## trigonal PbRbSbCl6 (P312, trigonal), neutral Pb antisite on the Cl site (PbCl), supercell size: 27 atoms, reference: pure elements
PBEsol+D3(BJ) results
remark: doubtful: it includes the strain energy of another functional's geometry
defect formation enthalpy ΔH_f: 2.9 eV